Calculated properties

Crystal, Symmetry, System, Theory, Result
ordered Mg0.2Cd0.8Te, "R3m, No. 160", -, r²SCAN+rVV10, average electron effective mass 0.11 m0
AgAl2Ru3Ti2, "P4/mmm, No. 123", -, PET-OMAD-S (machine-learned potential), enthalpy of formation -0.6 eV atom⁻¹
ordered MgSn0.5Ge0.5N2, "Pmn21, No. 31", uniaxial [100] strain of -1%, DFT-HSE06, calculated direct band gap 2.803 eV; strain energy 1.033 meV per atom; axial stress under uniaxial loading (tensile positive) -2.618 GPa
ordered Hf0.5Zr0.25Ti0.25SSe, "C2/m, No. 12", -, DFT (LDA), enthalpy of formation -1.5 eV atom⁻¹
ScZnZr2, "I-4m2, No. 119", -, DFT-r2SCAN, enthalpy of formation -0.1 eV atom⁻¹
BeHg3Te4, P-4m2, -, revTPSS, enthalpy of formation -0.1 eV atom⁻¹
In2Al2AsBi3, P3m1, -, DFT-PBEsol, lowest optical phonon frequency at Γ (imaginary shown as negative) 25.03 cm-1
HfI8Th, "I-4m2, No. 119", -, DFT-HSE06, calculated energy gap 2.4 eV
La2Pt2IBr, C2/m, -, rev-vdW-DF2, calculated energy gap 1.2 eV
TaNb3C2N2, P-6m2, -, SCAN, electronic DOS in a window of about ±0.2 eV centered on the Fermi energy 0.393 states/eV per atom
Al2As3In, "I-4m2, No. 119", -, DFT-r2SCAN, mean atomic volume 25 Å3/atom
ordered K0.5Rb0.5IO3, "Pm, No. 6", -, SevenNet-l3i5 (machine-learned potential), lowest optical phonon frequency at Γ (imaginary shown as negative) -41.17 cm-1
GaSb3N3As, P3m1, -, DFT-r2SCAN, lowest optical phonon frequency at Γ (imaginary shown as negative) 12.86 cm-1
D022 Pt3V, -, -, DFT-HSE06, calculated energy gap 0.0 eV
Y3C2, R-3m, -, rVV10, mean atomic volume 21 Å3/atom
B3 AlP, -, "biaxial ε_∥ = -1.5%, (111) plane", GFN1-xTB (tight binding), mean atomic volume 21 Å3/atom